Computed values

According to MEAM (force field), MoPt (P-6m2) has a frequency of the lowest Γ-point optical mode (negative values denote imaginary frequencies) of 88.90 cm^-1.
At the PBEsol level, a nanosheet of WSeTe shows a frequency of the lowest Γ-point optical mode (negative values denote imaginary frequencies) of 136.0 cm^-1.
At the PET-OMAD-S+D3(BJ) (machine-learned potential) level, ZnSiN2 (R3m) shows a frequency of the lowest Γ-point optical mode (negative values denote imaginary frequencies) of 178.7 cm^-1.
According to PET-OMAD-S (machine-learned potential), InBiS2 (P3m1) has a frequency of the lowest Γ-point optical mode (negative values denote imaginary frequencies) of 30.98 cm^-1.
According to PET-OMAD-S+D3(BJ) (machine-learned potential), LiAlCl2Br2 (Cm) has a frequency of the lowest Γ-point optical mode (negative values denote imaginary frequencies) of 93.64 cm^-1.
According to PBE+D3(BJ), Zn3In2Te6 (P3m1) has a frequency of the lowest Γ-point optical mode (negative values denote imaginary frequencies) of 14.73 cm^-1.
According to MACE-MPA-0 (machine-learned potential), SnHfGe2 (R3m) has a frequency of the lowest Γ-point optical mode (negative values denote imaginary frequencies) of 19.56 cm^-1.
At the PBEsol level, YInN2 (P-3m1) (constrained to the YScN2 lattice) shows a frequency of the lowest Γ-point optical mode (negative values denote imaginary frequencies) of 69.75 cm^-1.
According to WC, Cd2STe (P-4m2) (+1.5% biaxial strain in the (110) plane) has a frequency of the lowest Γ-point optical mode (negative values denote imaginary frequencies) of 39.98 cm^-1.
At the PBEsol level, L10 NiFe (+3% uniaxial deformation along [001]) shows a frequency of the lowest Γ-point optical mode (negative values denote imaginary frequencies) of 200.3 cm^-1.
At the SevenNet-0 (machine-learned potential) level, ordered Sn0.25Ge0.25Si0.5O2 (C2) shows a frequency of the lowest Γ-point optical mode (negative values denote imaginary frequencies) of 61.22 cm^-1.
According to PBE, α-GeTe (R3m) ((0001) biaxial strain, ε = -0.8%) has a frequency of the lowest Γ-point optical mode (negative values denote imaginary frequencies) of 98.14 cm^-1.